Simulation summary

Crystal	Space group	System	Method	Density of electronic states g(E) within roughly 0.4 eV on either side of the Fermi level [states/eV per atom]
TiMoPd6	Pmm2, orthorhombic	neutral Mo_Ti center, 32-atom host supercell	HSEsol	0.511